Task: estimate the r²SCAN+rVV10 result for the (310) cubic Cu3Ge5P6 surface in I-43m, no. 217 (remark: may be polar).
Answer: surface energy per unit area 1.01 J m-2